DFT results

1. MoGeO₂ in C2/m, (010) in-plane biaxial strain of -2%: LDA density of states within about 0.2 eV of the Fermi energy 0.340 states/eV per atom, average Fermi velocity 6.154 10⁵ m/s, mean in-plane stress σ∥ (positive = tensile) -7.760 GPa
2. BaAg2AlS4 in I222: HSE06 volume per atom 23.0 A^3/atom
3. ScGaN2 in R-3m, +0.8% uniaxial strain along [11-20]: GW (G0W0@HSE06) calculated VBM–CBM gap 2.83 eV
4. FrCs₄HBr₄ in I4/m: PBEsol volume per atom 44.5 A^3/atom
5. Sr₂Al₃ intermetallic in Fdd2: HSE06 E_f -0.21 eV atom⁻¹
6. zirconium vanadium tungsten nitride (ZrVW₂N₂) in Amm2: optPBE-vdW volume per atom 13.0 A^3/atom
7. Y2ScGaN4 in R3m: PBEsol E_f -1.44 eV atom⁻¹
8. tungsten zirconium carbide (WZr₃C₄) in Amm2: PET-OMAD-S (machine-learned potential) lowest zone-center optical phonon frequency (negative if imaginary) 95.75 1/cm
9. TlBr₂I in C2/m: LDA electron effective mass 0.40 mₑ
10. CaMgAg₂Zn intermetallic in F222: PBEsol density of states within about 0.4 eV of the Fermi energy 0.460 states/eV per atom, largest normal-mode wavenumber at the simulation cell's Brillouin-zone center 243.7 1/cm
11. CrMoPt₈ intermetallic in P4/m: PBEsol density of states within about 0.2 eV of the Fermi energy 1.083 states/eV per atom, near-EF spin polarization 4.29 %, G_VRH 117.0 GPa, E_VRH 307.3 GPa, C11 415.3 GPa, C12 191.7 GPa
12. CoNi3Mn2 in P3m1: PBEsol transverse acoustic velocity vT in polycrystalline form 3.707 km s⁻¹, Debye temperature derived from elastic moduli 564.5 K
13. NbAl5 in Cm: r2SCAN volume per atom 16.2 A^3/atom
14. BeGePAs in I2₁2₁2₁: PBEsol hole conductivity effective mass (directional harmonic mean) 0.215 mₑ, G_VRH 59.05 GPa, E_VRH 143.0 GPa, largest normal-mode wavenumber at the simulation cell's Brillouin-zone center 583.1 1/cm, polycrystalline Poisson's ratio ν (Hill average) 0.210, polycrystalline longitudinal sound velocity 6.165 km s⁻¹
15. Ba2CuAuO4 in C2/m: PBEsol (remark: doubtful) static k value 21.2
16. titanium molybdenum niobium carbide (Ti₂MoNbC₄) in P4mm: HSE06 calculated VBM–CBM gap 0.00 eV